Computed values

Q: What does SevenNet-l3i5 (machine-learned potential) give for Re2CoGa (F-43m)?
A: The atomic volume is 14 Å³/atom.